Formula & Symmetry & System & Method & Remark & Quadrupole coupling eQVzz/h of ¹⁷O [MHz] & Net spin on the atom (in its Voronoi cell) [electrons] \\
\hline
polar orthorhombic hafnium dioxide & Pca2$_{1}$, No. 29 & complex of Ti incorporated on the Hf sublattice and an O vacancy, charge -1, spin 1/2, on the O site with 4 Hf at a mean 2.18 Å, about C1 symmetry, nucleus: O with 2 Hf at 2.00 to 2.07 Å and 1 Ti at 2.13 Å, 2.13 Å from the atom with the most spin & r²SCAN on HSE06 geometries & the electron may be partly the host's own & 1.72 & 0.028 \\
hafnium zirconate (HfZrO$_{4}$) & Pc, No. 7 & Cr incorporated on the Hf sublattice, polar orthorhombic phase, Hf and Zr in alternate (001) planes, charge 0, spin 1, about C1 symmetry, nucleus: O with 1 Cr at 2.12 Å, 2 Zr at 2.14 to 2.34 Å and 1 Hf at 2.25 Å, 2.12 Å from the atom with the most spin & r²SCAN on HSE06 geometries & - & -1.71 & 0.013 \\
theta-Al2O3 & C2/m & vacancy of O next to a vacancy of O, charge -1, spin 1/2, on the O site with 3 Al at a mean 1.83 Å and the O site with 3 Al at a mean 1.79 Å, about C1 symmetry, nucleus: O with 4 Al at 1.84 to 2.00 Å, 4.42 Å from the atom with the most spin & r²SCAN on HSE06 geometries & - & -0.52 & 0.028 \\